| crystal | system | method | remark | result |
|---|---|---|---|---|
| •As(Ga2As) dangling bond near the Al2O3/GaAs(001) interface with As termination | 1.6 Å into the GaAs from interface 2, the lower As-terminated (001) face of GaAs against Al2O3, total charge 0, reaction: among the atoms of As-H + HF, a step that breaks As-H, As-H, Ga-As and Al-F and forms As-As, As-H, Ga-H, Al-F, O-Al and Al-F | HSE06 hybrid DFT | one path at one site in one model; an end point may not be fully relaxed; not checked against measurements | energy of the initial state relative to the neutral passivated site alone and HF in the gas -1.53 eV; energy of the final state relative to the neutral passivated site alone and HF in the gas -1.00 eV |
| threefold-coordinated Ga atom with one dangling bond and three N neighbours, near the interface between SiO2 and the polar faces of GaN | 0.7 Å into the GaN from interface 1, the Ga face, (0001), of GaN against SiO2, total charge 0, reaction: among the atoms of Ga-H + HF, a step that breaks Ga-H and F-H and forms Ga-F, Ga-H and H-H | r²SCAN+rVV10 | one path at one site in one model; an end point may not be fully relaxed; the path dips below its start; not checked against measurements | energy of the initial state relative to the neutral passivated site alone and HF in the gas -0.95 eV |